Simulation summary

Within SCAN+rVV10, the neutral antimony vacancy in tetragonal sodium thioantimonate (32-site supercell) is found to have a total magnetic moment per cell of 2.997 Bohr magnetons and a largest on-site spin moment of 0.409 Bohr magnetons.
Within TASK, a cadmium substitutional on iridium in sodium barium iridium hydride NaBaIrH6 (space group F-43m) (1 of 4 replaced) is found to have a total magnetic moment per cell of 1 Bohr magnetons and a largest on-site spin moment of 0.091 Bohr magnetons.
An arsenic substitutional on sulfur in Cd2HgS2Se (space group I-4m2) (1 of 10 replaced) was studied in TPSS (remark: doubtful), where its total magnetic moment per cell equals 0.250 Bohr magnetons and its largest on-site spin moment equals 0.044 Bohr magnetons.
Lu substituting for Sc in ScCu2O4 (space group C2/c) (1 in 4) was studied in AM05+U, where its total magnetic moment per cell equals 4.037 Bohr magnetons.
Within r²SCAN, neutral nickel on the scandium site (next to 6 Br) in scandium nickel bromide Sc7NiBr12 (space group R-3) (40-site supercell) is found to have a total magnetic moment per cell of 1 Bohr magnetons and a largest on-site spin moment of 1.299 Bohr magnetons.
Within rMS-RPBEl, neutral aluminum on the bismuth site in aluminum bismuth oxide AlBiO4 (space group Cmmm) (24-site supercell) is found to have a total magnetic moment per cell of 1.94 Bohr magnetons and a largest on-site spin moment of 0.623 Bohr magnetons.
Within LDA, the neutral hydrogen vacancy (5-fold site) in cesium potassium palladium hydride CsKPdH2 (space group I4mm) (25-site supercell) is found to have a total magnetic moment per cell of 1 Bohr magnetons and a largest on-site spin moment of 0.036 Bohr magnetons.
Co substituting for Si (site 3 of 4) in GeSi3 (space group P-4m2) (1 in 24) was studied in r²SCAN, where its total magnetic moment per cell equals 1 Bohr magnetons and its largest on-site spin moment equals 0.991 Bohr magnetons.
Within LDA, a molybdenum substitutional on niobium in lithium niobite (space group R3m) (1 of 13 replaced) is found to have a total magnetic moment per cell of 0.989 Bohr magnetons and a largest on-site spin moment of 0.251 Bohr magnetons.
The neutral titanium vacancy in lutetium titanate (space group C2/m) (33-site supercell) was studied in SOGGA, where its total magnetic moment per cell equals 4 Bohr magnetons and its largest on-site spin moment equals 0.724 Bohr magnetons.
The neutral gallium vacancy (site 2 of 2) in ordered In0.625Ga0.25Al0.125N (space group P3m1) (48-site supercell) was studied in r²SCAN+D3(BJ), where its total magnetic moment per cell equals 3 Bohr magnetons and its largest on-site spin moment equals 0.625 Bohr magnetons.
Within LDA, Au substituting for Ga in chalcopyrite CuGaS2 (space group I-42d) (12.5% Au) (remark: doubtful) is found to have a total magnetic moment per cell of 0.002 Bohr magnetons.
A hydrogen substitutional on oxygen (site 3 of 4) in calcium manganese oxide Ca3Mn2O7 (space group Cmc21) (1 of 28 replaced) was studied in r²SCAN (remark: not the ground state), where its total magnetic moment per cell equals 25 Bohr magnetons and its largest on-site spin moment equals 2.855 Bohr magnetons.
A neutral K vacancy (site 1 of 2) in RbK2LaI6 (space group R3) (30-atom cell) was studied in SCAN+rVV10, where its total magnetic moment per cell equals 1 Bohr magnetons and its largest on-site spin moment equals 0.128 Bohr magnetons.
Within EV93, the neutral magnesium vacancy (5-fold site) in magnesium boron nitride (space group P4/mmm) (56-site supercell) is found to have a total magnetic moment per cell of 1.996 Bohr magnetons and a largest on-site spin moment of 0.297 Bohr magnetons.
Within r²SCAN+D3(BJ), a germanium substitutional on phosphorus in strontium silver phosphide SrAgP (space group P63/mmc) (1 of 8 replaced) (remark: doubtful: the moment doesn't fit the electron count, so bands are partly filled on this k-mesh) is found to have a total magnetic moment per cell of 0.551 Bohr magnetons and a largest on-site spin moment of 0.089 Bohr magnetons.
V substituting for Cr in Sc2CrH6 (space group Fm-3m) (1 in 4) was studied in GGA-PBEsol, where its total magnetic moment per cell equals 1 Bohr magnetons and its largest on-site spin moment equals 0.446 Bohr magnetons.
Within r²SCAN, a lead substitutional on lithium in lithium triniobate (space group Cm) (1 of 4 replaced) (remark: doubtful: the moment doesn't fit the electron count, so bands are partly filled on this k-mesh) is found to have a total magnetic moment per cell of 0.625 Bohr magnetons and a largest on-site spin moment of 0.111 Bohr magnetons.
Cu substituting for Mg in MgPtO3 (space group R3c) (1 in 8) was studied in PBEsol+U, where its total magnetic moment per cell equals 1 Bohr magnetons and its largest on-site spin moment equals 0.546 Bohr magnetons.
Within GGA-PBEsol, a nickel substitutional on boron in wurtzite boron phosphide (1 of 36 replaced) (remark: doubtful: the moment doesn't fit the electron count, so bands are partly filled on this k-mesh) is found to have a total magnetic moment per cell of 0.885 Bohr magnetons and a largest on-site spin moment of 0.284 Bohr magnetons.
Within WC, the neutral iodine vacancy (next to 3 K and 3 Rb) in rubidium potassium iodide RbK2I3 (space group P-3m1) (24-site supercell) (remark: doubtful: the moment doesn't fit the electron count, so bands are partly filled on this k-mesh) is found to have a total magnetic moment per cell of 0.896 Bohr magnetons and a largest on-site spin moment of 0.189 Bohr magnetons.
Within LMBJ, Te substituting for Ga in hexagonal YGaO3 (space group P63cm) (1 in 6) (remark: doubtful) is found to have a total magnetic moment per cell of 1 Bohr magnetons.
Within vdW-DF2, a nitrogen substitutional on oxygen (next to 1 Hf and 1 Zr) in barium hafnium zirconium oxide Ba3Hf2ZrO9 (space group P-3m1) (1 of 18 replaced) is found to have a total magnetic moment per cell of 1 Bohr magnetons and a largest on-site spin moment of 0.798 Bohr magnetons.
A gold substitutional on germanium in Ge2N2O (space group Cmc21) (1 of 12 replaced) was studied in GGA-PBEsol (remark: doubtful: it relaxed to a cell whose proportions differ from the given one's by over 8%), where its total magnetic moment per cell equals 1 Bohr magnetons and its largest on-site spin moment equals 0.249 Bohr magnetons.